Q: What does HSE06-D3(BJ) on r2SCAN+rVV10 geometries give for BP on WSSe (S-W-Se from the bottom) in AbA Ac stacking (sites labeled bottom to top, uppercase for anions and lowercase for cations, strained to the same lattice parameter) (remark: not checked against measurements; sensitive to the layer spacing, which this method didn't relax)?
A: The ΔE w.r.t. AbA Ba stacking is 44.22 meV per unit cell.